## ZrHfPb₂O₆ [No. 123]
DFT-PBEsol results
formation energy from the elements: -2.58 eV/atom